First-principles data

## Pd [Fm-3m, No. 225], interstitial helium atom, additional low-lying site, He in 4-fold Pd coordination, offset by 1.61 Å from the nearest unrelaxed Pd position
r2SCAN results
remark: not checked against measurements; run without spin, though r2SCAN would give the crystal moments
relative energy (above r2SCAN's most stable site, which has He next to 6 Pd; without zero-point energy): 0.09 eV